Calculated properties

[PET-OMat-S (machine-learned potential)] tetragonal TiMnPd6 (space group P4/mmm), neutral vacant Pd site (next to 8 Pd and 4 Ti), 32-atom supercell, elemental reference states: formation energy = 1.67 eV
[DFT (PBEsol)] (010)-oriented orthorhombic La5RuSn2 surface (space group Pbam), thickness t = 12.5 Å: surface energy = 0.90 J/m²
[HSEsol] Hf2NbCN2 (space group I4mm), (110) surface, 11.2 Å film: density of states within about 0.2 eV of the Fermi level = 0.239 states/eV per atom
[MGGAC] (100)-oriented tetragonal ordered In0.2Al0.8Sb surface (space group I-4m2), thickness t = 4.4 Å: computed smallest direct gap = 1.990 eV
[hybrid DFT (HSE06)] Mg2YNi, thin (001)-oriented layer, thickness t ≈ 12 Å (ordered-cell indices), Cd substitution at the outermost Mg sites: computed band gap = 0.00 eV
[DFT (PBEsol)] (11-20)-oriented trigonal SrInAlGe2 surface (space group P3m1), thickness t = 6.5 Å: surface energy = 0.75 J/m²
[DFT (PBEsol)] (100)-oriented tetragonal Rb2CaCl2I2 surface (space group I4/mmm), thickness t = 5.3 Å: ionization potential = 5.83 eV
[hybrid DFT (HSE06)] (11-20)-oriented trigonal AuIn2SnBi surface (space group P3m1), thickness t = 9.0 Å: work function = 4.07 eV